We ran hybrid DFT (HSE06) on Hf₄Ru [#87] and found that its formation energy is -0.3 eV per atom. When ScW2Si2 [P4/mbm] is calculated with DFT (LDA), the formation energy is -0.3 eV per atom. When SrBiBS₄ [#12] is calculated with DFT (LDA) (remark: doubtful: it includes the strain energy of another functional's geometry), the formation energy is -1.0 eV per atom. When YHfGe [#129] is calculated with PET-OMat-S (machine-learned potential), the formation energy is -0.7 eV per atom. When barytocalcite BaCaC₂O₆ is calculated with DFT-PBEsol, the formation energy is -2.4 eV per atom. We ran hybrid DFT (HSE06) on ZnN₆ [#5] (remark: doubtful: two programs disagree under PBEsol) and found that its formation energy is 0.5 eV per atom. Measurements on ZnN6 (phase not stated) find a formation enthalpy of 52 kcal/mol (298.15 K). When Be₄S₃O [#215] is calculated with SevenNet-0 (machine-learned potential), the formation energy is -1.3 eV per atom. We ran DFT-PBEsol on RbCdClBr₂ [#11] and found that its formation energy is -1.4 eV per atom. We ran DFT (LDA) on TiAs₂O₆ClF [#143] (remark: doubtful: it relaxed to a cell whose proportions differ from the given one's by over 8%) and found that its formation energy is -1.9 eV per atom. When NaInRuH₆ [#149] is calculated with RPA@r2SCAN (remark: doubtful: it includes the strain energy of another functional's geometry), the formation energy is -0.1 eV per atom. We ran DFT-PBEsol on Ti2TaNbC4 [Pmmm] and found that its formation energy is -0.8 eV per atom. When Ga₂Si₂S₃O₃ [#1] is calculated with r2SCAN+D3(BJ)-ATM (remark: doubtful: it includes the strain energy of another functional's geometry), the formation energy is -1.4 eV per atom. We ran hybrid DFT (HSE06) on Ba2TiTaO6 [P4/mmm] (remark: doubtful: it includes the strain energy of another functional's geometry) and found that its formation energy is -3.1 eV per atom. When Ga₂PSb [#160] is calculated with DFT-PBEsol, the formation energy is -0.2 eV per atom. When Nb3WS8 [C2/m] is calculated with rVV10, the formation energy is -1.0 eV per atom. When Ge7STe6 [R-3m] is calculated with optB88-vdW (remark: doubtful: it includes the strain energy of another functional's geometry), the formation energy is -0.1 eV per atom. We ran PET-OMat-S (machine-learned potential) on Ir2PtCuAl2 [C2] and found that its formation energy is -0.5 eV per atom. When NaReCl₆ [#148] is calculated with rev-vdW-DF2 (remark: doubtful: it includes the strain energy of another functional's geometry), the formation energy is -1.0 eV per atom. We ran PBEsol+D3 on PbFCl-type lanthanum fluoride selenide [#129] (remark: doubtful: it includes the strain energy of another functional's geometry) and found that its formation energy is -3.1 eV per atom. When L12 Cu₃Al is calculated with PET-MAD-S 1.6 (machine-learned potential), the formation energy is -0.2 eV per atom. As measured, Cu3Al (phase not stated) has a formation enthalpy of -16.8 kcal/mol, or -0.182 eV/atom (298 K). When HfSi₂C₃ [#156] is calculated with LAK (remark: doubtful: it includes the strain energy of another functional's geometry), the formation energy is -0.2 eV per atom. When Ir₂Si [#225] is calculated with TM, the formation energy is -0.5 eV per atom. We ran hybrid DFT (HSE06) on MoWIrNi [#69] and found that its formation energy is -0.1 eV per atom. When Zr₆Ti₄CuAg [#139] is calculated with r2SCAN+rVV10, the formation energy is 0.0 eV per atom.